Simulation summary

Compound  Symmetry  Case  Theory  Remark  Result
Ru(0001)-(2×2)-O (0.25 ML, hcp sites) after adsorption of 23.8 F/nm²  -  A = 1.01 nm² per surface cell  r²SCAN+rVV10  a rebuilt layer, which a real surface needn't reach  back-bond scission count per cell 38
HfO2  Pca21  Mg on Hf's site next to interstitial H, in its lowest form at each charge  r²SCAN  the pair may not be bound; not checked against measurements  relaxation volume for q = -3, EF at the VBM 6.7 Å^3; relaxation volume (charge state -3, electron reservoir at the CBM) 1.4 Å^3; dE_f/dε_∥ ((001) biaxial strain, tension positive, charge state -3, EF = E_VBM) -55 meV/%; strain sensitivity of the charged-state formation energy at the VBM, q = -3, uniaxial tensile stress along [100], signed per unit tensile strain 50 meV/%
single Zr atom on freestanding pristine monolayer 1H-MoSe2  -  -  RPBE on r²SCAN+rVV10 geometries  not checked against measurements; assumes that the spin changes freely; a lower state that displaces an atom of the sheet isn't counted  energy barrier for passing through the monolayer from its lowest-energy site 0.87 eV
cyclo[CH(O)CHCHCHCHCH](ads) on Ir(111)  -  -  rev-vdW-DF2  -  adsorbate net charge from Bader charge analysis -0.46 e; ΔWF on adsorption, 1.03 nm² per adsorbate -1.07 eV; highest harmonic vibrational frequency of the adsorbate 3037 1/cm
a shorted capacitor of wurtzite AlN (0001) between Co-ended CoSi2(001) electrodes  -  8 cation planes thick, fluorite-type CoSi2 strained to fit the film, abrupt single-domain model  r²SCAN+rVV10  the same calculation in HSE06 missed its lab check; an electrode reconstructed  n-type SBH (polarization away from the interface) 3.61 eV; n-type SBH (polarization into the interface) 2.19 eV; depth of the valence-band maximum below the electrode Fermi level (P away from the interface) 1.28 eV; depth of the valence-band maximum below the electrode Fermi level (P toward the interface) 2.70 eV
gaseous CrMe2  -  name: dimethylchromium  ωB97M-V//ωB97X-D3(BJ)  not checked against measurements; spin-contaminated  first vertical ionization energy 7.86 eV; VEA 0.31 eV
gas-phase dissociative ionization e⁻ + BMe3(NMe3) → BMe3 + NMe3⁺ + 2 e⁻  -  -  B2GP-PLYP-D3(BJ)//ωB97X-D3(BJ)  not checked against measurements  thermodynamic energy threshold E_thr at 0 K 8.34 eV
monoclinic O2Zr  -  interstitial N, at the global minimum of its migration energy profile  PBEsol  not checked against measurements  relaxation volume for q = +3, EF at the VBM 4.5 Å^3; relaxation volume (charge state +3, electron reservoir at the CBM) 7.4 Å^3
CH3N(CH2)CH2* → CH3N(CH)CH2* + H* on the Al-terminated RuAl(100) surface  -  -  rev-vdW-DF2  not checked against measurements  ΔE of reaction with adsorbates at infinite separation 0.63 eV
Ni2Ga3  P-3m1  averaged over orientations, single crystal with fully diffuse surfaces  r²SCAN + a Boltzmann size-effect model  not checked against measurements; its bulk resistivity comes from a calculation that missed its lab check  square-wire resistivity at 295 K and 5 nm linewidth 35.3 micro-ohm cm; square-wire resistivity at 295 K and 10 nm linewidth 21.2 micro-ohm cm; square-wire resistivity at 295 K and 20 nm linewidth 14.0 micro-ohm cm; square-wire resistivity at 295 K and 50 nm linewidth 9.69 micro-ohm cm
amorphous In-Ga-Zn oxide (In:Ga:Zn = 1:4:1)  -  O atom (bonded to 3 Ga; 2.95 Å from the defect) at interstitial H (charge +1; as a hydroxyl; nearest metals Ga at 2.5 Å, Ga at 2.5 Å, Ga at 2.7 Å, Ga at 2.7 Å and Ga at 2.8 Å)  LAK on r²SCAN geometries  such values missed their lab check; a learned potential made the glass  ¹⁷O C_Q 4.18 MHz
a-WO3 with 4.1 OH/nm² (W native oxide model)  -  reaction O-H* + MoO2Cl2 → O-MoO2Cl* + HCl at a full inhibitor layer of (dimethylamino)trimethylsilane (bound by SiMe3(NMe2) + H* → SiC3H9* + C2H7N; 2.7 per nm²), less one molecule per cell,, A = 1.46 nm², P = 10 Pa  transition-state theory on optB88-vdW//r²SCAN+rVV10  not checked against measurements; one patch of a glass that a learned potential made; with estimated vibrations  kB T² d ln k/dT for the reaction from the adsorbed state at 400 °C 1.41 eV; base-10 logarithm of the unimolecular rate constant from the adsorbed state in s⁻¹ at 400 °C 2.7; log10 of the rate constant of the reverse reaction in s⁻¹ at 400 °C 9.5; log10 of the reaction probability at 400 °C -9.3
amorphous In-Ga-Zn oxide (In:Ga:Zn = 1:3:2)  -  O vacancy (charge +1; the missing O was bonded to 3 Ga; nearest metals Ga at 1.9 Å, Ga at 1.9 Å, Ga at 2.1 Å, Ga at 3.5 Å and Ga at 3.6 Å)  HSE06  not checked against measurements; a learned potential made the glass  relative energy E_rel (zero at the mean of the two neighboring charge states, positive for a never-stable form) 0.98 eV
SiO2 glass  -  reaction Si-O + HBr → Si-Br + H-O of one molecule with one Si-O bond, scission of a representative 1.6 Å bond, with 4 O around the attacked silicon and 2 Si subtending 165° at the leaving oxygen  r²SCAN+rVV10  this method missed its lab check on reaction energies; a learned potential made the glass; the attacked bond doesn't fully break  ΔE_rxn (vs. free molecule + empty glass, negative = favourable) 1.22 eV
aqueous [Fe(C2H9N2)(OH)(H2O)4]³⁺  -  octahedral, sextet, ligand bound by 1 amine N, protonated at amine N; ligand, in any protonation state: ethylenediamine  B3LYP-D4/C-PCM with no outer waters  -  largest harmonic vibrational wave number ν̃ 3808 1/cm
aqueous conversion of [ZrF(OH)(H2O)6]²⁺ (dodecahedral, singlet) to [ZrF(OH)(H2O)5]²⁺ (capped trigonal prismatic, singlet)  -  balancing H2O in the liquid state  ωB97M-V/SMD//B3LYP-D4 with 12 explicit outer waters and a learned potential's vibrations  not checked against measurements; unsure by about 10 kJ/mol  ΔG⦵ at 25 °C 5.0 kJ mol⁻¹
(100)-oriented β-ZrF4 surface  -  reaction Zr(NH2)3* + F* + NH3(g) → Zr(NH2)4* + HF(g) at a top Zr atom (originally bonded to 6 F), A = 1.54 nm² per surface cell  r²SCAN+rVV10  not checked against measurements; a state may be metastable  energy change on ligand uptake 1.27 eV
bixbyite In2O3  -  Fe-for-In substitution, charge +1, spin 2, on the In site with 6 O at a mean 2.19 Å, about C2 symmetry, nucleus: O with 1 Fe at 1.87 Å and 3 In at 2.29 to 2.39 Å, 1.87 Å from the atom with the most spin, mean of 2 alike  PBEsol on HSE06 geometries  -  a_iso(¹⁷O) -4.00 MHz; anisotropic part b of the ¹⁷O hyperfine interaction (A∥ = a_iso + 2b) 3.42 MHz; nuclear quadrupole coupling constant of ¹⁷O -4.31 MHz; Voronoi spin population of the atom 0.099 electrons
tetragonal Al3Zr  #139  Ni-for-Al substitution, Al 4c site, D0_23 structure  r²SCAN  not checked against measurements  formation energy above that of the most favorable Ni site, at the Al-rich extreme where the formation energy of a native defect falls to zero 0.93 eV; formation energy above that of the most favorable Ni site, at the Zr-rich extreme where the formation energy of a native defect falls to zero 0.00 eV; defect formation energy relative to the lowest-energy Ni site, with chemical potentials halfway between their extremes 0.00 eV
the first transition state in the aqueous cleavage of the Si-Si bond of Si(OH)2F-SiH3 (a cluster model of silicon) by F⁻  -  3 further explicit waters, etchant at 1 mol/L, associative path; at this point: Si-F forms  B3LYP-D4/C-PCM  -  length of the Si–Si bond to the leaving group 2.329 Å; absolute value of the imaginary frequency 106 1/cm; d(Si–F) of the forming bond 2.364 Å; angle of the bond being formed to the leaving-group bond 73 degrees
AlAs  -  Ge-for-As substitution, N_defect = 1e20 cm^-3, charge state -1, free-carrier scattering omitted  PBEsol (partly with r²SCAN force constants) + T-matrix and Boltzmann transport  the same calculation in r2SCAN missed its lab check on dopants that give free carriers; the defect's scattering is probably a little low; the change in the bonds probably reaches beyond the atoms calculated  average phonon-defect scattering rate at 0.5 THz due to force-constant changes only 0.0027 ns⁻¹; average phonon-defect scattering rate at 1 THz due to force-constant changes only 0.049 ns⁻¹; average phonon-defect scattering rate at 1.5 THz due to force-constant changes only 0.31 ns⁻¹; average phonon-defect scattering rate at 2 THz due to force-constant changes only 4.4 ns⁻¹; average phonon-defect scattering rate at 3 THz due to force-constant changes only 23 ns⁻¹; average phonon-defect scattering rate at 4 THz due to force-constant changes only 20 ns⁻¹
Ca-doped SrTiO3 perovskite (4 Ca replacing Sr per 8 f.u.)  -  one quasi-random cell, (001) film clamped to the lattice of SrMoO3, space group Pm, pseudocubic axes a ≤ b  LDA  not checked against measurements; the perovskite cell's tilts and polarity may come from its cation order; for one orientation of the dopants  mean octahedron–anion–octahedron bond angle 159.1 degrees
the gas-phase reaction CH3CH2OH + Si(OH)(OSiH3)3 → H2O + Si(OSiH3)3(OCH2CH3)  -  second reactant: a molecular model of a lone silanol; surface modeled: silica  PW6B95-D3(BJ)//ωB97X-D3(BJ)  not checked against measurements  reaction enthalpy ΔHr (298 K) -7.4 kJ mol⁻¹
h-BN-like AlN with 8.33% La substitution on the cation sublattice, layers constrained to be planar  -  on a wurtzite-phase (0001) template at 0% epitaxial strain, single quasirandom Al44La4N48 supercell  HSE06 on r²SCAN+rVV10 geometries  not checked against measurements  anion-aligned VBM shift from the wurtzite film 0.65 eV; conduction band minimum relative to that of the wurtzite film, aligned at the anions 0.13 eV